Computed values

Calculations on tetragonal Sr2Rh4Sn3Sb [#115] with DFT (r2SCAN) yield a calculated band-gap energy (incl. SOC) of 0.00 eV.
Calculations on monoclinic Sb3Te2Se2 [#12] with r²SCAN+rVV10 yield a calculated band-gap energy (incl. SOC) of 0.00 eV.
With DFT (r2SCAN), we obtain for monoclinic Mn2PtAu6 [#12] a calculated band-gap energy (incl. SOC) of 0.00 eV.
Calculations on SnTe2 [Pbca] with hybrid DFT (HSE06) yield a calculated band-gap energy (incl. SOC) of 0.00 eV.
With hybrid DFT (HSE06), we obtain for monoclinic Ni2PtTe6 [#12] a calculated band-gap energy (incl. SOC) of 0.00 eV.
With hybrid DFT (HSE06), we obtain for monoclinic ordered PdTe1.5Se0.5 [#12] a calculated band-gap energy (incl. SOC) of 0.00 eV.
With DFT (r2SCAN), we obtain for Co5Ni5Pt2 [C2/m] a calculated band-gap energy (incl. SOC) of 0.00 eV.
With hybrid DFT (HSE06), we obtain for rhombohedral FrTlH [#166] a calculated band-gap energy (incl. SOC) of 0.76 eV.